First-principles data

1. a Ge dangling bond (backed by two Si and one Ge) near the interface of SiO2 on relaxed Si0.75Ge0.25(001), 0.9 Å into the Si0.75Ge0.25 from interface 1, total charge 0, reaction: Ge• + H2 → Ge-H + H: HISS (remark: one path at one site in one model; the released atom ends up bonded, not free; an end point may not be fully relaxed; the same calculation in HSE06 missed its lab check) forward energy barrier 1.35 eV, energy of the transition state relative to the final state 0.54 eV, reaction energy 0.81 eV
2. gas-phase dissociative electron attachment e⁻ + [AlMe2(OiPr)]2 → AlMe2(OiPr)⁻ + AlMe2(OiPr): B2GP-PLYP-D3(BJ)//ωB97X-D3(BJ) (remark: not checked against measurements) 0 K thermochemical limit for the reaction 2.76 eV
3. alpha-Al2O3, interstitial Ti atom: r²SCAN with HSE06 band edges (remark: a lower state may be missing; less sure for a partly filled d or f shell; the host's gap may be too narrow) E(2+/1+) - E_VBM 5.68 eV, E_CBM - E(2+/1+) 2.43 eV, E(1+/0) - E_VBM 7.00 eV, E_CBM - E(1+/0) 1.11 eV
4. solid Fe(tBu-amd)2, molecular crystal, space group Aea2, 2 formula units per primitive cell: r²SCAN-D4//rev-vdW-DF2 (remark: the same calculation in rev-vdW-DF2 missed its lab check on differences between like compounds; melting and decomposition are ignored; this method overstates metal-organics' vapor pressures, on average over tenfold; a very soft mode may overstate the entropy and pressure) log₁₀(P_sat/Pa) at 25 °C 0.0, log₁₀(P_sat/Pa) at 50 °C 1.6, log₁₀(P_sat/Pa) at 100 °C 4.0, log₁₀(P_sat/Pa) at 150 °C 5.9, T_sub at a vapor pressure of 1 Torr 333 K
5. single Be atom inserted into an amorphous SiCN:H network with 39 at.% H, 0 charge state, average over supercells: HSE06 on r²SCAN geometries (remark: not checked against measurements; the glass is a bond-switching model; a lower path may be missing) activation barrier for moving 10 Å from the ground-state site 3.75 eV
6. disordered RuO2 layer on Ru(0001), with 3.8 OH per nm² (a model of ruthenium's native oxide), H2 adsorbed, slab cell with a surface area of 1.57 nm²: optB88-vdW//r²SCAN+rVV10 (remark: not checked against measurements; its electronic state is in doubt; one patch of a glass that a learned potential made) non-dissociative adsorption energy (negative if bound) -0.15 eV
7. unsaturated Si bond (backing atoms Ge, Ge, Si) in the vicinity of the boundary between HfO2/SiO2 and Si0.75Ge0.25(001) constrained to the Si in-plane lattice parameter, 0.6 Å into the Si0.75Ge0.25 from interface 4, the lower (001) face of Si0.75Ge0.25 against SiO2, total charge 0, reaction: Si-H → bare Si + H in a nearby bond: DFT (r2SCAN) (remark: one path at one site in one model; the same calculation in HSE06 missed its lab check) forward energy barrier 2.52 eV, energy of the transition state relative to the final state 0.83 eV, reaction energy 1.69 eV
8. bare α-quartz SiO2(0001), closed by siloxane bridges, recoil ejection of Si from the surface, 1.44 nm² slab at 0 K, Si launched along the outward normal from 0.63 Å below the top atom, 4 bonds to substrate O: r²SCAN molecular dynamics (remark: not checked against measurements) energy threshold for recoil-induced ejection (E_thr) 25.6 eV, recoil threshold in units of the frozen-atom removal energy 1.23